Simulation summary

Task: estimate the HISS result for a (1 1 0) slab of Mg1 Pt8 (space group I4/mmm, tetragonal) (11.7 Å film).
Answer: near-Fermi-level density of states (DOS, window half-width ≈ 0.2 eV) 0.611 states/eV per atom

Task: estimate the DFT-r2SCAN result for a (1 0 0) slab of C5 Hf4 Nb1 (space group I4/m, tetragonal) (10.8 Å film).
Answer: E_surf 2.53 J/m²

Task: estimate the DFT-HSE06 result for a (0 0 1) slab of As1 Ni2 Sn1 (space group Pmmn, orthorhombic) (19.5 Å film).
Answer: near-Fermi-level density of states (DOS, window half-width ≈ 0.2 eV) 0.379 states/eV per atom

Q: What does DFT-r2SCAN give for a (1 0 0) slab of As1 P1 Rh1 (space group P21, monoclinic) (16.2 Å film)?
A: The CBM depth below vacuum is 5.15 eV.

Task: estimate the DFT-HSE06 result for a (100)-oriented film of Ni2 Sb2 Y1 (about 9 Å thick (on the ordered crystal's own axes), with Cu for the outermost Ni).
Answer: near-Fermi-level density of states (DOS, window half-width ≈ 0.2 eV) 0.396 states/eV per atom

Q: What does DFT-r2SCAN give for a (1 0 0) slab of La1 Rh1 Sn3 (space group I4mm, tetragonal) (4.7 Å film) (remark: doubtful)?
A: The near-Fermi-level density of states (DOS, window half-width ≈ 0.2 eV) is 0.766 states/eV per atom.

Q: What does DFT-HSE06 give for P substituting for Te (site 1 of 7) in Cd8SeTe7 (space group P3m1) (1 in 21) (remark: doubtful)?
A: The theoretical largest energy gap near the Fermi level is 1.282 eV.

Task: estimate the DFT-HSE06 result for Mg2 S1 Se2 Zn1 (space group Cmc21, orthorhombic).
Answer: theoretical Eg^dir 3.494 eV

Task: estimate the DFT-HSE06 result for an ultrathin sheet of Br1 F2 Ge1 Tl1 (space group P21/m, monoclinic) (1 layer).
Answer: VBM depth below vacuum 6.33 eV

Q: What does DFT-PBEsol give for Mn replacing Mo in Fe4 Mo1 Ta1 (space group F-43m, cubic) (1 in 4)?
A: The near-Fermi-level density of states (DOS, window half-width ≈ 0.4 eV) is 1.390 states/eV per atom, the degree of spin polarisation around EF is 1.23 %, the total spin moment ms of the cell is 19.8 μ_B and the maximum site-projected spin moment is 2.776 μ_B.

Q: What does r²SCAN+rVV10 give for a (1 0 0) slab of Ge2 Pd2 Sr1 (space group I4/mmm, tetragonal) (4.4 Å film)?
A: The vacuum work function is 3.72 eV.

Q: What does PBEsol+D3(BJ) give for Cd1 Cu4 Ge2 S4 Te4 Zn1 (space group P1, triclinic)?
A: The volume is 22.0 Å³/atom.